Calculated properties

crystal; space group; system; functional; volume [Å³ per atom]
tetragonal NbO₄Ti; P4̄m2; at a pressure of 7.5 GPa; PET-OMat-S (machine-learned potential); 10.1